Calculated properties

## As dangling bond (backed by one As, one Ga and one In) with S in place of the As near the interface of Al2O3 on As-terminated In0.5Ga0.5As(001), top interface Al2O3/In0.5Ga0.5As(001) with As termination, no. 1, 0.9 Å on the In0.5Ga0.5As side
HSE06 hybrid DFT results
remark: one site in one model; includes a wider rearrangement of the stack; this method missed its lab check
0/-2 CTL relative to the In0.5Ga0.5As VBM: 0.39 eV